First-principles data

Task: estimate the PW91 result for Ta2N (space group I41/amd).
Answer: density of states within about 0.2 eV of the Fermi energy 0.391 states/eV per atom

Task: estimate the SCAN result for Ti9Nb (space group P-6m2) (+3% uniaxial strain along [0001]).
Answer: density of states within about 0.2 eV of the Fermi energy 1.118 states/eV per atom